The band of the rock of CH3 bonded to N (mixed with the rock of CH3 bonded to C; rock of CH2 bonded to C and N; the lower in wavenumber of 2 such; 4 modes per cell) at the reacting site before the step (O)2Hf(NEtMe)2* + H2O → (O)2Hf(NEtMe)(OH)* + HNEtMe (earlier: Hf(NEtMe)4 binds at O-H and loses NEtMe as HNEtMe, then the grafted group loses NEtMe as HNEtMe to another O-H) on a-SiO₂ surface at a coverage of 4.1 OH/nm² (1.5 nm² cell) was studied in rev-vdW-DF2 (remark: not checked against measurements; one small patch, and a learned potential made the glass), where its IR intensity per cell with the field normal to the surface equals 11 km/mol.
Ni(Ga) in zincblende gallium antimonide (net spin 2 μB at charge -1 and 1 μB at charge -2) was studied in HISS (remark: such values missed their lab check), where its PL band width W(0 K) for electron capture by the -1 state equals 0.09 eV and its free-to-bound emission linewidth at 0 K (hole capture in charge state -2) equals 0.09 eV.
Within DD-PBE0 on HSE06 geometries, the (Nb(Zr) + La(Zr)) complex in baddeleyite (zirconia) (charge +1, spin 1/2, about C1 symmetry, nucleus: Zr with 7 O at 2.03 to 2.51 Å, 2.51 Å from the atom with the most spin) (remark: a lower, rearranged state exists; the isotropic part is numerically unsure by about 3 MHz; the isotropic part lacks core polarization) is found to have an isotropic ⁹¹Zr HFCC of 12.7 MHz.
Within HSE06 on r²SCAN geometries, interstitially incorporated Co in amorphous Zn₂SiO₄ (mean over cells' lowest sites) (remark: not checked against measurements; a learned potential made the glass) is found to have a (+3/+2) defect level above the top of the valence band of 0.45 eV.